First-principles data

- intermetallic Mg12PtIn3 (P4/mmm), neutral Pt interstitial (Pt_i), 32-site supercell, all Δμ = 0 relative to the elemental phases: r²SCAN+D3(BJ)+SOC (remark: doubtful: it includes the strain energy of another functional's geometry) E_form -0.63 eV
- intermetallic TaNi3 (Pm-3n), neutral vacancy on the Ni sublattice (VNi), supercell size: 32 atoms, chemical potential limit: Ni-rich: optPBE-vdW (remark: doubtful: it includes the strain energy of another functional's geometry) E_form 1.12 eV
- intermetallic Ag12Zn3Ga (P4/mmm), neutral interstitial C (C_i), 32-site supercell, all Δμ = 0 relative to the elemental phases: DFT-r2SCAN E_form 3.14 eV
- ScK2CsP2O8 (P-3m1), neutral interstitial H (H_i), 28-site supercell, all Δμ = 0 relative to the elemental phases: r²SCAN+rVV10 (remark: doubtful: it includes the strain energy of another functional's geometry) E_form 2.94 eV